{"formula": "CsCl-type IrAl(110) with an ordered adlayer of one O atom per primitive surface cell", "case": "primitive surface cell", "xc": "LAK + Boltzmann transport", "remark": "the same calculation in r2SCAN missed its lab check on pure metals; the layer's order was imposed; the layer has no moiré or disorder to scatter from", "fraction of drift momentum lost in surface scattering, 1 - p (0 if specular)": 0.399, "one surface's contribution to (ρ − ρ0)d in a thick film, averaged over all current directions [μΩ cm nm]": 19.46, "resistivity size-effect coefficient per surface, Δρ × t, thick-film limit, transport along [001] [μΩ cm nm]": 1.10, "resistivity size-effect coefficient per surface, Δρ × t, thick-film limit, transport along [1-10] [μΩ cm nm]": 37.61}
{"formula": "Si3N4-capped RuAl(110) in the CsCl structure, thin cap generated by melt-quench", "case": "49 atoms/nm² layer, averaged over 2 samples, 101 Å² surface cell", "xc": "LAK + Boltzmann transport", "remark": "the same calculation in r2SCAN missed its lab check on pure metals; a learned potential made the layer", "fraction of drift momentum lost in surface scattering, 1 - p (0 if specular)": 0.771, "one surface's contribution to (ρ − ρ0)d in a thick film, averaged over all current directions [μΩ cm nm]": 8.44, "resistivity size-effect coefficient per surface, Δρ × t, thick-film limit, transport along [001] [μΩ cm nm]": 4.51, "resistivity size-effect coefficient per surface, Δρ × t, thick-film limit, transport along [1-10] [μΩ cm nm]": 12.38}
{"formula": "bcc Mo(100) with one surface Mo vacancy per cell", "case": "surface cell area 159 Å²", "xc": "LAK + Boltzmann transport", "remark": "the same calculation in r2SCAN missed its lab check; the bare face reconstructs in this cell", "fraction of drift momentum lost in surface scattering, 1 - p (0 if specular)": 0.740, "excess resistivity × film thickness per surface, thick-film limit [μΩ cm nm]": 9.95, "diffuse scattering cross-section per defect, σ_diff [Å²]": 17.0, "resistivity-thickness product increment from surface defects, per unit areal density (1 nm⁻²), referenced to the clean surface [μΩ cm nm]": 2.28}
{"formula": "rough surface formed by placing 0.5 ML of RhSi atoms on randomly chosen lattice sites atop MnP-structure RhSi(010)", "case": "average of 2 samples, 142 Å² surface supercell", "xc": "LAK + Boltzmann transport", "remark": "the same calculation in r2SCAN missed its lab check on pure metals", "fraction of drift momentum lost in surface scattering, 1 - p (0 if specular)": 0.797, "one surface's contribution to (ρ − ρ0)d in a thick film, averaged over all current directions [μΩ cm nm]": 161.53, "resistivity size-effect coefficient per surface, Δρ × t, thick-film limit, transport along [100] [μΩ cm nm]": 281.12, "resistivity size-effect coefficient per surface, Δρ × t, thick-film limit, transport along [001] [μΩ cm nm]": 42.38}